Simulation summary

HSE06 predicts that CoSb2-type iridium pernitride (-0.5% uniaxial strain along [010]) has a theoretical electronic band gap of 1.06 eV. WC predicts that VCdF6 (Fm-3m) (no spin) has a theoretical electronic band gap of 0.00 eV.